Simulation summary

* WSe2, two-dimensional (2D) nanosheet, parallel-stacked bilayer, Se on top of Se: PBE+D3(BJ) IP 5.04 eV
* WTe2, two-dimensional (2D) nanosheet, parallel-stacked bilayer, Te on top of Te: PBEsol IP 4.68 eV
* GaS, two-dimensional (2D) nanosheet, two monolayers in the same orientation, sulfur above gallium: LDA+SOC IP 6.14 eV
* BiSbSe3, two-dimensional (2D) nanosheet: LDA IP 5.85 eV
* CdInAlS4, two-dimensional (2D) nanosheet: PBE+D3(BJ) (remark: doubtful) IP 5.19 eV
* ZrSSe, two-dimensional (2D) nanosheet: LDA (remark: doubtful) IP 5.95 eV
* SnSSe, two-dimensional (2D) nanosheet: PBE+D3(BJ) (remark: doubtful) IP 6.30 eV
* ScSbSeTe2, two-dimensional (2D) nanosheet, parallel-stacked bilayer, Te on top of Te: vdW-DF2 (remark: doubtful: the smearing may have much effect on the result) IP 5.88 eV
* GaSe, two-dimensional (2D) nanosheet: LDA IP 5.82 eV
* WSSe, two-dimensional (2D) nanosheet, bilayer, 180° twist, Se on top of W: LDA+SOC (remark: doubtful) IP 5.81 eV
* ZrS2, two-dimensional (2D) nanosheet, two monolayers in the same orientation, sulfur above zirconium: PBE+D3(BJ) IP 6.38 eV
* WS2, two-dimensional (2D) nanosheet, bilayer, 180° twist, S on top of S: HSE06@PBE IP 5.71 eV